Calculated properties

r2SCAN meta-GGA gives V solute at the CSL-matched Cu(111)‖Ru(0001) interface (Cu-site substitution (most open site), one solute atom every 0.72 nm², 13:12 lattice match of surface cells, rotated 16.1°, Ru under -2.7% and -2.7% strain) (remark: not checked against measurements; an idealized interface, with no sites tried inside the Ru) an impurity segregation energy with respect to the substitutional position in bulk Cu (negative = attractive) of -0.92 eV.

DFT (PBEsol) predicts that Sc at the fcc Cu Σ17(410)[001] symmetric tilt grain boundary (A = 0.79 nm² per solute) (remark: the same calculation in r2SCAN missed its lab check) has a minimum segregation energy over all sites, relative to a substitutional site in bulk Cu (negative if bound) of -1.49 eV.

r2SCAN meta-GGA predicts that Fe-doped Cu(111)/bcc Ta(110) coincidence interface (Cu-site substitution (most open site), one solute atom every 0.78 nm², 14:10 lattice match of surface cells, rotated 10.2°, Ta under 3.1% and -2.7% strain) (remark: not checked against measurements; an idealized interface, with no sites tried inside the Ta) has an impurity segregation energy with respect to the substitutional position in bulk Cu (negative = attractive) of -0.31 eV.

r2SCAN meta-GGA predicts that Ge at the coincidence interface of Cu(111) with Ta-terminated WC-type TaN(0001) (substituting for Cu 1.1 Å from the interface plane, one solute atom per 0.66 nm², matched at 4:3 surface cells, rotated by 30°, TaN strained by -0.6% and -0.6%) (remark: not checked against measurements; an idealized interface, with no sites tried inside the TaN) has an impurity segregation energy with respect to the substitutional position in bulk Cu (negative = attractive) of -0.44 eV.